[DFT-r2SCAN] TaMo10 in C2/m, neutral Ta_Mo center (site 3 of 5), 33-site supercell: average nearest-neighbor outward relaxation at the defect site = 0.021 Å, maximum atomic displacement in the host lattice = 0.025 Å
[DFT-PBEsol] ScAsSe in Pnma, N_Se center, substituted fraction x = 1/8 (remark: doubtful: it relaxed to a cell whose proportions differ from the given one's by over 8%): theoretical energy gap between occupied and unoccupied states = 0.000 eV
[MACE-MPA-0 (machine-learned potential)] La8Al2Ge in C2/m, (100) face, 8.8 Å slab: surface energy σ = 0.87 J/m²
[OFR2] RuIrO4 in I41md, neutral H interstitial, 24-atom cell: near-Fermi-level density of states (DOS, window half-width ≈ 0.4 eV) = 0.456 states/eV per atom
[DFT-r2SCAN] TiTaAl2C4 in C2/m, (010) face, 6.2 Å slab: surface energy σ = 2.74 J/m²
[DFT (LDA)] Cs2AgAuBr6 in I4/mmm (remark: doubtful: it includes the strain energy of another functional's geometry): E_form = -1.17 eV/atom
[DFT-PBEsol] MoRh2Zn in P4/mmm, (110) surface, 7.9 Å film: near-Fermi-level density of states (DOS, window half-width ≈ 0.2 eV) = 0.759 states/eV per atom
[DFT-HSE06] BaAuFeF6 in C2 (remark: doubtful: two programs disagree under PBEsol): total magnetic moment per atom = 0.56 μ_B/atom
[DFT-HSE06] Ag3SbF12 in P-1, Cl_F center (site 2 of 6), substituted fraction x = 1/24: theoretical largest energy gap near the Fermi level = 2.095 eV, theoretical energy gap between occupied and unoccupied states = 0.214 eV
[DFT-HSE06] HfGeN2O in Cc, (010) face, 9.3 Å slab (remark: doubtful: the cells may differ in a second way, such as a distortion that only some of them made, so their differences needn't come from the stated change): theoretical lowest direct bandgap = 2.708 eV
[DFT-HSE06] Cd4O2SeS in I-4: hole conductivity effective mass (directional harmonic mean) = 0.361 m₀, formation energy referenced to the I-42d phases of Cd2OS and Cd2OSe = 2.799 meV/atom
[DFT-HSE06] Ba3Mg2Al7 in C2/m, neutral H_i center, pure-element reservoirs, 36-atom supercell (remark: doubtful: it includes the strain energy of another functional's geometry): formation enthalpy = 0.08 eV